Computed values

| compound | system | theory | remark | bond length averaged over the stretching bonds [Å] |
|---|---|---|---|---|
| H-terminated Si(100)-(2×1) (one H per dimer atom) | band of the Si-H stretch of SiH bonded to three Si (one mode per cell) at the reacting site after the step Si-H* + HfCp(NMe2)3 → Si-Hf(C5H5)(NMe2)2* + HNMe2, supercell cross-section 1.2 nm² | rev-vdW-DF2 | the product may have lower forms | 1.509 |
| amorphous SiO2 surface with 4.1 OH groups per nm² | band of the Si-O stretch of OH bonded to Si (mixed with the bend of OH bonded to Si; wag of SiH2 bonded to two O; the lower in wavenumber of 2 such; one mode per cell) at the reacting site after the step O-H* + O-SiH3* → (O)2SiH2* + H2 (earlier: SiH3(NiPr2) binds at O-H and loses NiPr2 as HNiPr2), supercell cross-section 1.5 nm² | GGA-PBEsol | one small patch, and a learned potential made the glass; the product may have lower forms | 1.614 |
| β-phase Si3N4 (0001) surface with areal densities of 6.0 NH2/nm² and 6.0 NH/nm² | band of the symmetric C-H stretch of CH3 bonded to C (mixed with the antisymmetric C-H stretch of CH3 bonded to O; 2 modes per cell) at the reacting site after the step N-H* + Hf(MeCp)2Me(OMe) → N-Hf(MeCp)2(OMe)* + CH4, supercell cross-section 1.5 nm² | rev-vdW-DF2 | the product may have lower forms | 1.103 |
| hydroxylated α-Al2O3(0001), with 15.3 bridging OH per nm² | band of the Hf-O stretch of O bonded to C and Hf (mixed with the motion of the slab's own bonds; one mode per cell) at the reacting site after the step O-H* + Hf(OMe)4 → O-Hf(OMe)3* + MeOH, 1.4 nm² cell | GGA-PBEsol | the product may have lower forms | 2.018 |
| hydroxylated monoclinic HfO2(001) slab carrying 7.6 bridging OH groups per square nanometer | band of the O-H stretch of hydrogen-bonded OH bonded to two Hf (the lower in wavenumber of 2 such; one mode per cell) at the reacting site after the step O-H* + HfCl4 → O-HfCl3* + HCl, supercell cross-section 1.1 nm² | GGA-PBEsol | the product may have lower forms | 1.034 |